Calculated properties

crystal  space group  system  experiment  method  remark  result
MoSeTe  P-6m2  P_Se center, 1/8 substitution  -  rev-vdW-DF2  -  substitution energy 1.0 eV
zirconium disilicide(001) slab  Cmcm  5.5 Å thin film  -  PBE  doubtful  D(E) averaged from about 0.2 eV below to about 0.2 eV above E_F 0.474 states/eV per atom
In3AsSb2  P3m1  -  -  SCAN  doubtful  D(E) averaged from about 0.4 eV below to about 0.4 eV above E_F 0.044 states/eV per atom
WZrSi2  -  (010) thin film, approximately 10 Å thick, indexed in the unit cell of the ordered structure  -  r²SCAN  -  calculated bandgap energy 0.0 eV
MnP2SnS6  C2  sheet, 1 layer  -  LDA  -  electron affinity χ 4.7 eV
Ruddlesden–Popper KLaTiO4(100) slab  -  9.5 Å thin film  -  LDA  doubtful: it includes the strain energy of another functional's geometry  surface energy 1.1 J/m²
KAgGeF6  F-43m  Al_Ge center, 1/4 substitution  -  PBE  -  total spin magnetic moment of the cell 1 μ_B; largest local magnetic moment (spin contribution) 0.202 μ_B
BaAg2O2  I41/amd  neutral Ba vacancy, 30-atom cell, from the pure elements  -  r2SCAN+rVV10  -  formation enthalpy 7.2 eV
NiCuAl2(110) slab  P4/mmm  6.1 Å thin film  -  r²SCAN  -  D(E) averaged from about 0.2 eV below to about 0.2 eV above E_F 0.397 states/eV per atom
ordered Zn0.5Cd0.5O  -  (110) thin film, approx. thickness: 9 Å, orientation: {100} (parent cubic basis)  -  PBEsol  -  electron work function 4.9 eV
Cs4I3Br  Im-3m  neutral O interstitial, 32-atom cell, from the pure elements  -  PBE  -  formation enthalpy 0.4 eV
In2Ga2Al2SbAs5  C2  -  -  MACE-MPA-0 (machine-learned potential)  -  K_0 58 GPa
ordered Ba0.5Sr0.5NbO3  I4/mmm  In_Nb center, 1/6 substitution  -  LDA  -  substitution energy 3.2 eV
strontium subnitride(11-20) slab  R-3m  5.7 Å thin film  -  LDA  doubtful: it includes the strain energy of another functional's geometry  surface energy 1.0 J/m²
α-cadmium(II) sulfate(100) slab  Pmn21  6.5 Å thin film  -  LDA  -  calculated bandgap energy 2.9 eV
SrZnPF  -  (100) film, about 8 Å thick, with Cd for the outermost Zn  -  HSE06@PBE  -  IP 4.0 eV
HfZr2TiSi4  Pm  -  -  PBE  doubtful: it includes the strain energy of another functional's geometry  formation enthalpy -0.8 eV per atom
Pb2SeTe  R-3m  (11-20) surface, 8.8 Å film  -  LDA  -  IP 4.9 eV
AlB2-type MgB2  P6/mmm  (11-20) surface, 7.7 Å film  -  PBE+D3(BJ)  -  electron work function 4.5 eV
NbWS3Se  P3m1  W_i× center, (0001) biaxial strain ε = +2%, 24-atom cell, relative to the pure elements  -  PBE+D3(BJ)  doubtful: the cells may differ in a second way, such as a distortion that only some of them made, so their differences needn't come from the stated change  formation enthalpy 0.2 eV
BiSbSeTe2  -  neutral Te vacancy (site 4 of 4) in a sheet, 20-atom cell, from the pure elements  -  PBEsol+D3(BJ)  doubtful: it includes the strain energy of another functional's geometry  formation enthalpy 1.3 eV
MoNi3(100) slab  Pmmn  8.5 Å thin film  -  EAM (force field)  -  surface energy 1.7 J/m²
Nb2O5  Pmmn  (010) surface, 12.9 Å film  Nb2O5 (phase not stated): electron affinity = 4.33 eV  PBEsol  -  electron affinity χ 4.6 eV
Pb6S5Se  P-3m1  (10-10) surface, 10.9 Å film  -  HSE06  -  calculated bandgap energy 1.3 eV